[r2SCAN] ScZrN₂ (P4/mmm), isolated Rh impurity (remark: it replaces Sc; with a chemical potential of -3.49 eV for the replaced atom): enthalpy of dissolution of the solute from its elemental form = 1.82 eV
[r²SCAN with HSE06 band edges] double perovskite Sr₂DyNbO₆, La(Sr) (remark: further charges may be stable; 4f levels left out): ε(+1/0) − Ev = 4.33 eV, Ec − ε(+1/0) = 0.55 eV